Compound, Symmetry, Case, Theory, WF [eV]
trigonal LaSiI, P-3m1, (0001) surface plane, DFT (r2SCAN), 4.4
tetragonal Cs2In2Sb2I, I4/mmm, (107) surface plane, r2SCAN+rVV10, 3.5
tetragonal TaPd2Pt, I4/mmm, (112) surface plane, DFT (r2SCAN), 5.0
monoclinic SrCu4Zn2, P21/c, (10-1) surface plane, DFT (r2SCAN), 3.4
tetragonal FeNiSi4, I41/amd, "(111) surface plane, spin-restricted", DFT (r2SCAN), 5.0
YbSn3, Pm-3m, (211) surface, DFT (r2SCAN), 3.9
trigonal Mn3Ni2Zn, P-3m1, (11-20) surface plane, DFT (r2SCAN), 4.5
orthorhombic Ta3SiC, Cmcm, (150) surface plane, DFT (r2SCAN), 4.1
Hf8C3N2, C2/m, (111) surface, DFT (r2SCAN), 3.4
Sr2HfTaO6, P21/c, (100) surface, r2SCAN+rVV10, 3.0
hexagonal Zr6BeB11, P-62m, (10-11) surface plane, DFT (r2SCAN), 3.7
Zr4CN, I41md, (110) surface, DFT (r2SCAN), 3.1
Sc5GeSe5, C2/m, (101) surface, DFT (r2SCAN), 3.8
trigonal Li2In3Sn3, P-3m1, (01-11) surface plane, DFT (r2SCAN), 3.9
tetragonal CaNi2Si2, I4/mmm, "(102) surface plane, spin-restricted", DFT (r2SCAN), 3.5
orthorhombic ScGa2, Imma, (112) surface plane, DFT (r2SCAN), 4.1